{"formula": "zirconium indium antimonide (Zr5InSb3)", "sg": "P6_3/mcm", "xc": "r²SCAN", "CIELAB lightness L*": 77, "a*": 2, "b* value": 6, "chroma in the CIE L*a*b* colour space": 7}
{"formula": "erbium aluminum germanide (Er2Al3Ge4)", "sg": "Cmce", "xc": "r²SCAN", "plasma energy ħω_p [eV]": 3.69, "root-mean-square Fermi velocity [×10⁵ m/s]": 6.60, "interconnect figure of merit ρλ [×10⁻¹⁶ Ω m²]": 27.3, "lowest plasma frequency ω_p [eV]": 1.82, "largest principal value of ω_p [eV]": 5.28, "ρλ along the most favorable axis [×10⁻¹⁶ Ω m²]": 16.7}
{"formula": "Na2Cu7O2(SeO3)4Cl4", "sg": "P-1", "xc": "r2SCAN+U", "average atomic basin volume of sodium from Bader analysis [Å³]": 8.4, "average atomic basin volume of copper from Bader analysis [Å³]": 11.0, "average atomic basin volume of selenium from Bader analysis [Å³]": 16.6, "average atomic basin volume of chlorine from Bader analysis [Å³]": 28.5, "average atomic basin volume of oxygen from Bader analysis [Å³]": 14.3}
{"formula": "Sc4AuAsTe2", "sg": "P2/m", "xc": "r²SCAN", "D(E_F) [per eV per atom]": 0.65}